When an O atom (bonded to 2 In, 1 Ga and 1 Zn; 4.00 Å from the defect) at interstitial H (charge -1; as H on metal; nearest metals Zn at 1.7 Å, In at 1.8 Å, Ga at 2.9 Å, Zn at 3.0 Å and In at 3.2 Å) in amorphous InGaZnO4 is calculated with LAK on r²SCAN geometries (remark: such values missed their lab check; a learned potential made the glass; usually not the lowest form at this charge; includes a lasting rearrangement of the glass), the ¹⁷O quadrupole coupling constant (C_Q) is 1.29 MHz.